Simulation summary

According to r2SCAN on HSE06 geometries, a substitutional Sr impurity at the Zr site (Sr_Zr) in monoclinic zirconium(IV) oxide (space group No. 14) (charge -1, spin 1/2, about C1 symmetry, nucleus: Zr with 7 O at 2.05 to 2.26 Å, 6.83 Å from the atom with the most spin) (remark: this charge is never the stable one) has a ⁹¹Zr nuclear quadrupole coupling constant (NQCC) of -22.0 MHz and a net spin within the atom's Voronoi cell of 0.000 electrons.